Calculated properties

[SG4] YbSi₃ (I4/mmm, tetragonal): density of states within about 0.4 eV of the Fermi energy = 0.336 states/eV per atom
[r2SCAN+SOC] AlZr₆Te₂ (P31m, trigonal), P_Te center, sublattice concentration 1/6: density of states within about 0.4 eV of the Fermi energy = 0.643 states/eV per atom
[r2SCAN+SOC] Ga₂Cu₂Y (P4/nmm, tetragonal): density of states within about 0.4 eV of the Fermi energy = 0.432 states/eV per atom
[rMS-RPBEl] B2 MnNi (Pm3̄m, cubic): density of states within about 0.4 eV of the Fermi energy = 0.553 states/eV per atom, spin polarization around the Fermi energy = -39.56 %, maximum atom-resolved spin moment = 3.767 μB
[LDA] WV₂HfN₂ (P4mm, tetragonal): density of states within about 0.4 eV of the Fermi energy = 0.556 states/eV per atom
[vdW-DF2] C14 Cr₂Ti: density of states within about 0.4 eV of the Fermi energy = 0.843 states/eV per atom
[r2SCAN] RuCuSn4 (Fmmm), Cd substituting for Sn, 1 in 16: density of states within about 0.4 eV of the Fermi energy = 0.397 states/eV per atom
[r2SCAN+SOC] Ga₃Pt₄CaSr₂ (P4̄m2, tetragonal): density of states within about 0.4 eV of the Fermi energy = 0.461 states/eV per atom
[mBEEF] Hf3GeN2 (P63/mmc), neutral Hf interstitial, 48-atom cell: density of states within about 0.4 eV of the Fermi energy = 0.316 states/eV per atom
[HSE06] ordered Sn₀.₂₅Ge₀.₆₈₇₅Si₀.₀₆₂₅ (P3m1, trigonal): density of states within about 0.4 eV of the Fermi energy = 0.079 states/eV per atom
[vdW-DF3-opt1] ζ′-SnAu₅, Rh_Sn center, 25% Rh doping: density of states within about 0.4 eV of the Fermi energy = 0.381 states/eV per atom
[PBEsol] Al₆CuNi₃Pt₂ (Cm, monoclinic), Ga_Pt center (next to 8 Al, 1 Cu, 4 Ni and 1 Pt), sublattice concentration 1/6: density of states within about 0.4 eV of the Fermi energy = 0.280 states/eV per atom